First-principles data

Calculations on neutral vanadium on the Al site in Al2VCl8 (#15) (44-atom supercell) with r2SCAN+D3(BJ) yield an average outward breathing displacement of the defect's nearest neighbours of 0.086 Å and a displacement d_max of the most displaced host atom of 0.151 Å. Calculations on a neutral Fe vacancy (site 3 of 3) in ZrFe12 (Immm) (26-atom cell) with r²SCAN yield an average outward breathing displacement of the defect's nearest neighbours of -0.023 Å and a displacement d_max of the most displaced host atom of 0.150 Å. With r²SCAN, we obtain for a neutral Ga vacancy defect (VGa) in ordered In0.5Ga0.25Al0.25As (#115) (32-atom supercell) an average outward breathing displacement of the defect's nearest neighbours of -0.170 Å and a displacement d_max of the most displaced host atom of 0.198 Å. Calculations on neutral Sb on the Pt site (SbPt) (site 1 of 3) in Ga3Pt4Ba2Sb (#21) (30-atom supercell) with r²SCAN yield an average outward breathing displacement of the defect's nearest neighbours of 0.179 Å and a displacement d_max of the most displaced host atom of 0.181 Å. Calculations on a neutral O vacancy defect (VO) (4-fold site) in BiLuBa2O6 (#12) (30-atom supercell) with r²SCAN yield an average outward breathing displacement of the defect's nearest neighbours of 0.001 Å and a displacement d_max of the most displaced host atom of 0.503 Å. Calculations on a neutral Ga vacancy defect (VGa) in Al5GaN6 (#38) (48-atom supercell) with r²SCAN yield an average outward breathing displacement of the defect's nearest neighbours of 0.060 Å and a displacement d_max of the most displaced host atom of 0.338 Å. Calculations on a neutral O vacancy defect (VO) (site 2 of 4) in ordered PbHf0.5Ti0.5O3 (#8) (30-atom supercell) with r²SCAN yield an average outward breathing displacement of the defect's nearest neighbours of 0.049 Å and a displacement d_max of the most displaced host atom of 0.187 Å. Calculations on a neutral C vacancy defect (Va_C) (next to 3 Ti and 3 V) in V3TaTi4C4 (#160) (24-atom supercell) with r²SCAN yield an average outward breathing displacement of the defect's nearest neighbours of 0.033 Å and a displacement d_max of the most displaced host atom of 0.104 Å. Calculations on a neutral C vacancy defect (Va_C) in V2NbC2 (#166) (35-atom supercell) with r²SCAN yield an average outward breathing displacement of the defect's nearest neighbours of 0.067 Å and a displacement d_max of the most displaced host atom of 0.097 Å. With r²SCAN, we obtain for a neutral Zn vacancy defect (VZn) in InZn2Pt9 (#123) (24-atom supercell) an average outward breathing displacement of the defect's nearest neighbours of -0.018 Å and a displacement d_max of the most displaced host atom of 0.034 Å. Calculations on neutral Te on the S site (TeS) (next to 4 Cd) in ordered Cd0.75Zn0.25S0.75Te0.25 (#156) (32-atom supercell) with HSE yield an average outward breathing displacement of the defect's nearest neighbours of 0.195 Å and a displacement d_max of the most displaced host atom of 0.257 Å. Calculations on a neutral Pd vacancy (13-fold site) in Y2Pd6B (P4/mmm) (36-atom cell) with r²SCAN yield an average outward breathing displacement of the defect's nearest neighbours of -0.175 Å and a displacement d_max of the most displaced host atom of 0.175 Å. With r2SCAN+D3(BJ), we obtain for a neutral Hf vacancy defect (VHf) (next to 6 S) in ordered Hf0.6Zr0.4S1.2Se0.8 (#156) (45-atom supercell) an average outward breathing displacement of the defect's nearest neighbours of -0.209 Å and a displacement d_max of the most displaced host atom of 0.897 Å. With GGA-PBEsol, we obtain for neutral Ru on the Mg site (RuMg) in CoRuTaMg (#216) (32-atom supercell) an average outward breathing displacement of the defect's nearest neighbours of 0.013 Å and a displacement d_max of the most displaced host atom of 0.039 Å. Calculations on a neutral C vacancy (site 2 of 3) in Sn2Si4C5Ge (P2) (48-atom cell) with r²SCAN yield an average outward breathing displacement of the defect's nearest neighbours of -0.009 Å and a displacement d_max of the most displaced host atom of 0.399 Å. With r²SCAN, we obtain for a neutral V vacancy (next to 8 V) in NbV5Mo2 (I4/mmm) (32-atom cell) an average outward breathing displacement of the defect's nearest neighbours of -0.001 Å and a displacement d_max of the most displaced host atom of 0.044 Å. With r²SCAN, we obtain for a neutral Zn vacancy defect (VZn) in AlZn2AgSc4 (#166) (32-atom supercell) an average outward breathing displacement of the defect's nearest neighbours of -0.017 Å and a displacement d_max of the most displaced host atom of 0.103 Å. With r²SCAN, we obtain for a neutral Na vacancy defect (VNa) in Cu4NaS4 (#164) (36-atom supercell) an average outward breathing displacement of the defect's nearest neighbours of -0.031 Å and a displacement d_max of the most displaced host atom of 0.086 Å. Calculations on a neutral O vacancy defect (VO) (next to 2 Fe) in TaFeBa2O6 (#123) (30-atom supercell) with r²SCAN (remark: not the ground state) yield an average outward breathing displacement of the defect's nearest neighbours of 0.105 Å and a displacement d_max of the most displaced host atom of 0.150 Å. With r²SCAN, we obtain for a neutral Cu vacancy defect (VCu) (site 2 of 3) in Ga4Cu3InO8 (#25) (32-atom supercell) an average outward breathing displacement of the defect's nearest neighbours of 0.129 Å and a displacement d_max of the most displaced host atom of 0.536 Å. With r²SCAN, we obtain for a neutral Cs vacancy defect (VCs) in CsB3H3 (#225) (28-atom supercell) an average outward breathing displacement of the defect's nearest neighbours of 0.050 Å and a displacement d_max of the most displaced host atom of 0.093 Å. Calculations on a neutral Te vacancy (site 2 of 6) in Mg2Zn5STe6 (R3m) (42-atom cell) with r²SCAN yield an average outward breathing displacement of the defect's nearest neighbours of 0.097 Å and a displacement d_max of the most displaced host atom of 1.900 Å. Calculations on a neutral Y vacancy defect (VY) in In2ScYN4 (#139) (32-atom supercell) with r²SCAN yield an average outward breathing displacement of the defect's nearest neighbours of 0.095 Å and a displacement d_max of the most displaced host atom of 0.124 Å. Calculations on a neutral Al vacancy defect (VAl) (site 8 of 8) in Al8Mo2Ti (#8) (33-atom supercell) with r²SCAN yield an average outward breathing displacement of the defect's nearest neighbours of -0.034 Å and a displacement d_max of the most displaced host atom of 0.178 Å.